First-principles data

| Formula | System | Theory | Remark | E(+4/+3) − Ev, 1L-WS₂ [eV] |
|---|---|---|---|---|
| an O vacancy with 2 N in place of 2 O beside it near the interface of amorphous HfO2 on monolayer WS2 | 1.1 Å into the amorphous HfO2 from interface 1 | TASK | one site in one model; one charge is only metastable; involves a charge at which two N have bonded as N2 or its anion; a nearby site is lower; a lower state of another sort isn't counted; the defect moves or rebonds away from this site; includes a wider rearrangement of the stack; the same calculation in HSE06 missed its lab check | 1.85 |